| formula | symmetry | case | method | volume [Å³ per atom] |
|---|---|---|---|---|
| Pt4GeSi | P-6m2 | under an applied pressure of 6 GPa | MACE-MPA-0 (machine-learned potential) | 14.8 |
| In3PAs2 | C2 | ordered C2 structure with 56% unlike-atom pairs | GFN1-xTB (tight binding) | 27.5 |